First-principles data

Sc3InS6 (R3)
functional: r2SCAN meta-GGA
maximum thickness-shear electromechanical coupling coefficient k²: 0.3 %
maximum effective transverse piezoelectric stress constant of a clamped thin film: 0.24 C m⁻²
highest piezoelectric harvester figure of merit: 0.28 GPa

ordered W₀.₂₅Mo₀.₇₅Se₀.₅S₁.₅ (#187)
functional: r²SCAN+rVV10 and r²SCAN
maximum thickness-shear electromechanical coupling coefficient k²: 0.0 %
maximum effective transverse piezoelectric stress constant of a clamped thin film: 0.05 C m⁻²
highest piezoelectric harvester figure of merit: 0.02 GPa

CoMnS₂ (#115)
functional: r²SCAN+U+rVV10 and HSE06
maximum thickness-shear electromechanical coupling coefficient k²: 5.9 %
maximum effective transverse piezoelectric stress constant of a clamped thin film: 0.46 C m⁻²
highest piezoelectric harvester figure of merit: 2.8 GPa

LaCrSbO₆ (#9)
functional: r²SCAN+U and HSE06
maximum thickness-shear electromechanical coupling coefficient k²: 1.3 %
maximum effective transverse piezoelectric stress constant of a clamped thin film: 0.36 C m⁻²
highest piezoelectric harvester figure of merit: 0.89 GPa

TeSe₃O (#1)
functional: r²SCAN+rVV10 and r²SCAN
maximum thickness-shear electromechanical coupling coefficient k²: 38.3 %
maximum effective transverse piezoelectric stress constant of a clamped thin film: 0.99 C m⁻²
highest piezoelectric harvester figure of merit: 5.1 GPa

SrAg₂TeSe (#156)
functional: r²SCAN+rVV10 and r²SCAN
maximum thickness-shear electromechanical coupling coefficient k²: 1.0 %
maximum effective transverse piezoelectric stress constant of a clamped thin film: 0.24 C m⁻²
highest piezoelectric harvester figure of merit: 0.45 GPa

PtSiS (Pca21)
functional: r2SCAN meta-GGA
maximum thickness-shear electromechanical coupling coefficient k²: 0.4 %
maximum effective transverse piezoelectric stress constant of a clamped thin film: 0.33 C m⁻²
highest piezoelectric harvester figure of merit: 0.66 GPa

NaY3SiS7 (P63)
functional: r2SCAN meta-GGA
maximum thickness-shear electromechanical coupling coefficient k²: 24.5 %
maximum effective transverse piezoelectric stress constant of a clamped thin film: 1.71 C m⁻²
highest piezoelectric harvester figure of merit: 13.4 GPa

Na₂Zn₂Si₂O₇ (#40)
functional: r2SCAN meta-GGA
maximum thickness-shear electromechanical coupling coefficient k²: 8.6 %
maximum effective transverse piezoelectric stress constant of a clamped thin film: 0.71 C m⁻²
highest piezoelectric harvester figure of merit: 7.6 GPa

AlB12C2 (Cm)
functional: r²SCAN and HSE06
maximum thickness-shear electromechanical coupling coefficient k²: 3.3 %
maximum effective transverse piezoelectric stress constant of a clamped thin film: 1.22 C m⁻²
highest piezoelectric harvester figure of merit: 10.9 GPa

La₃FeAlS₇ (#173)
functional: r²SCAN and HSE06
maximum thickness-shear electromechanical coupling coefficient k²: 19.5 %
maximum effective transverse piezoelectric stress constant of a clamped thin film: 1.42 C m⁻²
highest piezoelectric harvester figure of merit: 8.9 GPa

Mg3Al2Se6 (R3)
functional: r²SCAN+rVV10 and r²SCAN
maximum thickness-shear electromechanical coupling coefficient k²: 2.9 %
maximum effective transverse piezoelectric stress constant of a clamped thin film: 0.26 C m⁻²
highest piezoelectric harvester figure of merit: 1.1 GPa

BaLa2Se4 (I-42d)
functional: r²SCAN+rVV10 and r²SCAN
maximum thickness-shear electromechanical coupling coefficient k²: 1.9 %
maximum effective transverse piezoelectric stress constant of a clamped thin film: 0.39 C m⁻²
highest piezoelectric harvester figure of merit: 0.85 GPa

α-Na2S2 (P-62m)
functional: r2SCAN meta-GGA
maximum thickness-shear electromechanical coupling coefficient k²: 0.4 %
maximum effective transverse piezoelectric stress constant of a clamped thin film: 0.08 C m⁻²
highest piezoelectric harvester figure of merit: 0.13 GPa

Al2SiS (I-42d)
functional: r2SCAN meta-GGA
maximum thickness-shear electromechanical coupling coefficient k²: 0.7 %
maximum effective transverse piezoelectric stress constant of a clamped thin film: 0.18 C m⁻²
highest piezoelectric harvester figure of merit: 0.3 GPa

AgCuIn₂S₄ (#82)
functional: r2SCAN meta-GGA
maximum thickness-shear electromechanical coupling coefficient k²: 2.8 %
maximum effective transverse piezoelectric stress constant of a clamped thin film: 0.32 C m⁻²
highest piezoelectric harvester figure of merit: 1.0 GPa

Zn₄B₆O₁₂Te (#217)
functional: r2SCAN meta-GGA
maximum thickness-shear electromechanical coupling coefficient k²: 0.0 %
maximum effective transverse piezoelectric stress constant of a clamped thin film: 0.04 C m⁻²
highest piezoelectric harvester figure of merit: 0.02 GPa

Sm₃MnGaS₇ (#173)
functional: r²SCAN and HSE06
maximum thickness-shear electromechanical coupling coefficient k²: 10.0 %
maximum effective transverse piezoelectric stress constant of a clamped thin film: 0.85 C m⁻²
highest piezoelectric harvester figure of merit: 4.0 GPa

BaAgSb (#187)
functional: r²SCAN+rVV10 and r²SCAN
maximum thickness-shear electromechanical coupling coefficient k²: 0.0 %
maximum effective transverse piezoelectric stress constant of a clamped thin film: 0.01 C m⁻²
highest piezoelectric harvester figure of merit: 0 GPa

Cu₂MnSiSe₄ (#31)
functional: r²SCAN and HSE06
maximum thickness-shear electromechanical coupling coefficient k²: 0.4 %
maximum effective transverse piezoelectric stress constant of a clamped thin film: 0.18 C m⁻²
highest piezoelectric harvester figure of merit: 0.39 GPa

Y₃TaO₇ (#20)
functional: r2SCAN meta-GGA
maximum thickness-shear electromechanical coupling coefficient k²: 0.2 %
maximum effective transverse piezoelectric stress constant of a clamped thin film: 0.27 C m⁻²
highest piezoelectric harvester figure of merit: 0.4 GPa

Cu2BeSnS4 (I-42m)
functional: r2SCAN meta-GGA
maximum thickness-shear electromechanical coupling coefficient k²: 0.4 %
maximum effective transverse piezoelectric stress constant of a clamped thin film: 0.14 C m⁻²
highest piezoelectric harvester figure of merit: 0.2 GPa

ordered Ag₃Ta₀.₅Nb₀.₅S₄ (#115)
functional: r²SCAN+rVV10 and r²SCAN
maximum thickness-shear electromechanical coupling coefficient k²: 0.3 %
maximum effective transverse piezoelectric stress constant of a clamped thin film: 0.05 C m⁻²
highest piezoelectric harvester figure of merit: 0.06 GPa

PbMn(SO4)2 (P43212)
functional: r²SCAN+U and HSE06
maximum thickness-shear electromechanical coupling coefficient k²: 0.0 %
maximum effective transverse piezoelectric stress constant of a clamped thin film: 0.07 C m⁻²
highest piezoelectric harvester figure of merit: 0.03 GPa

Ba2Ca2BiSbS (I4mm)
functional: r²SCAN+rVV10 and r²SCAN
maximum thickness-shear electromechanical coupling coefficient k²: 0.0 %
maximum effective transverse piezoelectric stress constant of a clamped thin film: 0.01 C m⁻²
highest piezoelectric harvester figure of merit: 0 GPa

ZnMnSn₂O₆ (#146)
functional: r²SCAN+U and HSE06
maximum thickness-shear electromechanical coupling coefficient k²: 1.0 %
maximum effective transverse piezoelectric stress constant of a clamped thin film: 0.24 C m⁻²
highest piezoelectric harvester figure of merit: 0.55 GPa

CrSnGeO₆ (#102)
functional: r²SCAN+U and HSE06
maximum thickness-shear electromechanical coupling coefficient k²: 17.3 %
maximum effective transverse piezoelectric stress constant of a clamped thin film: 2.58 C m⁻²
highest piezoelectric harvester figure of merit: 25.5 GPa

ordered Ga₀.₇₅Al₀.₂₅Sb (#215)
functional: r²SCAN+rVV10 and r²SCAN
maximum thickness-shear electromechanical coupling coefficient k²: 0.6 %
maximum effective transverse piezoelectric stress constant of a clamped thin film: 0.18 C m⁻²
highest piezoelectric harvester figure of merit: 0.3 GPa

CsGa₃ (#119)
functional: r2SCAN meta-GGA
maximum thickness-shear electromechanical coupling coefficient k²: 0.4 %
maximum effective transverse piezoelectric stress constant of a clamped thin film: 0.21 C m⁻²
highest piezoelectric harvester figure of merit: 0.15 GPa

Al₂BiSb (#122)
functional: r²SCAN+rVV10 and r²SCAN
maximum thickness-shear electromechanical coupling coefficient k²: 0.5 %
maximum effective transverse piezoelectric stress constant of a clamped thin film: 0.15 C m⁻²
highest piezoelectric harvester figure of merit: 0.2 GPa

half-Heusler HfPtSn
functional: r2SCAN meta-GGA
maximum thickness-shear electromechanical coupling coefficient k²: 0.0 %
maximum effective transverse piezoelectric stress constant of a clamped thin film: 0.00 C m⁻²
highest piezoelectric harvester figure of merit: 0 GPa

Ag₂In₂GeS₆ (#9)
functional: r2SCAN meta-GGA
maximum thickness-shear electromechanical coupling coefficient k²: 2.8 %
maximum effective transverse piezoelectric stress constant of a clamped thin film: 0.23 C m⁻²
highest piezoelectric harvester figure of merit: 0.62 GPa